Calculated properties

| compound | system | functional | remark | initial-state chemical shift of the beryllium 1s binding energy for one atom 1.2 Å from the centre of the defect, referenced to the perfect lattice [eV] | initial-state chemical shift of the beryllium 1s binding energy for one atom 1.9 Å from the centre of the defect, referenced to the perfect lattice [eV] | initial-state Be 1s core-level shift (CLS) in binding energy vs. pristine bulk, mean over 2 atoms 2.1 Å from the defect centre [eV] | initial-state Be 1s core-level shift (CLS) in binding energy vs. pristine bulk, mean over 2 atoms 2.7 Å from the defect centre [eV] | initial-state chemical shift of the beryllium 1s binding energy for one atom 2.9 Å from the centre of the defect, referenced to the perfect lattice [eV] |
|---|---|---|---|---|---|---|---|---|
| bromellite (beryllium oxide) | missing O atom paired with F replacing O, charge +1 | r²SCAN | such values missed their lab check, which had only other elements | 1.26 | 1.13 | 0.86 | 1.11 | 0.71 |